Computed values

[r2SCAN] Ta₃Ru [#225]: formation enthalpy = -0.24 eV atom⁻¹
[r2SCAN] Mn₃GeC [#221]: formation enthalpy = -0.10 eV atom⁻¹
[HSE06+D3] InSn₃ [#122]: formation enthalpy = 0.01 eV atom⁻¹
[r2SCAN] Cd₂O(O₂) [#166]: formation enthalpy = -0.86 eV atom⁻¹
[r2SCAN] Hf5O2N5 [C2/m]: formation enthalpy = -2.32 eV atom⁻¹
[PBEsol] CsSc₃Te₄ [#164]: formation enthalpy = -1.23 eV atom⁻¹
[r2SCAN] YbMgSi [Pnma]: formation enthalpy = -0.53 eV atom⁻¹
[PBEsol] Ti₃Mo₂GeC₄ [#194]: formation enthalpy = -0.66 eV atom⁻¹
[r2SCAN] LaY₅W₄Sb₂O₂₄ [#3]: formation enthalpy = -2.91 eV atom⁻¹
[r2SCAN+rVV10] Sc3Te4 [R-3m]: formation enthalpy = -1.35 eV atom⁻¹
[r2SCAN] Al₂GeSe [#166]: formation enthalpy = -0.26 eV atom⁻¹
[r2SCAN+U] CrMo2O6 [P42/mnm]: formation enthalpy = -2.12 eV atom⁻¹
[r2SCAN+D4] HfTaSe₄ [#10]: formation enthalpy = -1.20 eV atom⁻¹
[r2SCAN] Na₅AlO₄ [#11]: formation enthalpy = -1.97 eV atom⁻¹
[r2SCAN+rVV10] TlIn(BO3)2 [R-3]: formation enthalpy = -2.05 eV atom⁻¹
[r2SCAN] Ti₃N₂ [#70]: formation enthalpy = -1.68 eV atom⁻¹